Calculated properties

Compound; Symmetry; System; Method; Remark; Total magnetization of the cell [μ_B]; Highest spin magnetic moment among all atomic sites [μ_B]
Hf2ZrTiS8; P2/m; neutral S vacancy (next to 2 Hf and 1 Zr), 24-atom cell; PBE+D3(BJ); doubtful: the moment doesn't fit the electron count, so bands are partly filled on this k-mesh; 1.112; 0.194
tetragonal ordered Hf0.75Zr0.25O2; I-42m; neutral hafnium vacancy (V_Hf) (site 2 of 2), supercell size: 24 atoms; LDA; -; 4; 0.386
trigonal Cd4SSe2Te; P3m1; neutral cadmium vacancy (V_Cd) (next to 3 S and 1 Se), supercell size: 32 atoms; r2SCAN; doubtful; 0.334; 0.138
monoclinic InB5N6; Cm; carbon on the nitrogen site (C_N) (site 4 of 4), doped with 5.56% carbon; LDA; -; 1; 0.503
In2O3; Pbcn; N substituting for O (site 1 of 2), 1 in 24; r2SCAN+rVV10; -; 1; 0.670
stishovite (SiO2); P42/mnm; Bi substituting for Si, 1 in 8; r2SCAN; doubtful; 0.499; 0.133
triclinic Sb2WO6; P-1; chlorine on the oxygen site (Cl_O) (site 12 of 12), site fraction 1/24; mBJ; doubtful; 0.111; 0.040
GaS; -; antimony on the sulfur site (Sb_S) in a sheet, site fraction 1/18; PBE; -; 1; 0.156